When gaseous Sr(O2CH) (name: (formato)strontium) is calculated with binary-encounter-Bethe (BEB) theory on Hartree-Fock orbitals with an ωB97M-V threshold (remark: not checked against measurements), the total electron-impact ionization cross section at 50 eV is 8.80 Å², the total electron-impact ionization cross section at 70 eV is 8.78 Å², the total electron-impact ionization cross section at 100 eV is 8.28 Å², the total electron-impact ionization cross section at 200 eV is 6.44 Å², the total electron-impact ionization cross section at 500 eV is 3.79 Å² and the total electron-impact ionization cross section at 1000 eV is 2.30 Å².
When the reaction Ru(C6H6)(chd)* → Ru(cyclo[CCHCHCHCHCH])(chd)* + H* on Ru(0001) precovered with 1.3 chd per nm² (1.59 nm² cell, chd: 1,3-cyclohexadiene) is calculated with r2SCAN+rVV10//rev-vdW-DF2 (remark: the same calculation in rev-vdW-DF2 missed its lab check on clean surfaces' barriers; the search may have missed a lower arrangement of the layer; any barrier to entering the layer is left out), the energy of the transition state relative to the gas-phase reactant is -0.83 eV.
We ran ωB97M-V//ωB97X-D3(BJ) on gaseous AlMe(SiMe3) (name: methyl(trimethylsilyl)aluminium) (remark: not checked against measurements) and found that its vertical ionization energy is 6.32 eV, its adiabatic ionization energy is 5.51 eV, its vertical electron affinity is 0.66 eV, its adiabatic electron affinity is 1.13 eV and its anion vertical detachment energy is 1.44 eV.
When a Zn atom (bonded to 4 O; 2.45 Å from the defect) at interstitial H (charge -1; as a hydroxyl; nearest metals Zn at 2.4 Å, Ga at 2.5 Å, Zn at 2.6 Å, Ga at 2.7 Å and Zn at 2.7 Å) in amorphous In-Ga-Zn-O (In:Ga:Zn = 1:2:1) is calculated with r²SCAN (remark: such values missed their lab check; a learned potential made the glass; it may ionize in a larger cell; metals trap two of the electrons, and in HSE06 such forms are almost never as stable as charge +1), the quadrupole coupling C_Q of ⁶⁷Zn is 16.9 MHz and the field-gradient asymmetry η is 0.75.